DFT results

Calculations on an interstitially incorporated O<sub>2</sub> molecule in amorphous-phase InGaZnO<sub>4</sub> (site bordering a void, geometry at charge 0: spin-triplet O<sub>2</sub>, both O atoms without metal bonds) with DD-PBE0 (remark: a learned potential made the glass; not checked against measurements, and a related check on crystals missed; one site in one model; includes a lasting rearrangement of the glass) yield an effective correlation energy U of 0.00 eV.
Calculations on the H interstitial near the SiO<sub>2</sub>/4H-SiC(1-100) interface (0.1 Å into the 4H-SiC from interface 1, bonded to 1 O at charge +1, bonded to 1 O at charge -1) with HSE06 (remark: one site in one model; the H stays a proton, with its electrons on the stack's own atoms; its depth differs with its charge; this method missed its lab check) yield an effective correlation energy U (charge 0) of 0.20 eV.